{"formula": "tetragonal Ta32GaSe7", "sg": "P4mm", "xc": "r²SCAN+rVV10", "net moment [μB/atom]": 0.00}
{"formula": "tetragonal PrPaO4", "sg": "I41/amd", "xc": "r2SCAN", "remark": "4f moments left out", "net moment [μB/atom]": 0.00}